Simulation summary

| crystal | space group | functional | remark | result |
|---|---|---|---|---|
| aurous chloride | P63mc, #186 | PBE+D3 | without LO-TO splitting | highest phonon wavenumber at q = 0 (without LO–TO splitting) 305 cm-1 |
| CdHgBr4 | P-4m2, #115 | PBE+D3(BJ) | - | formation energy from the elements -0.8 eV/atom |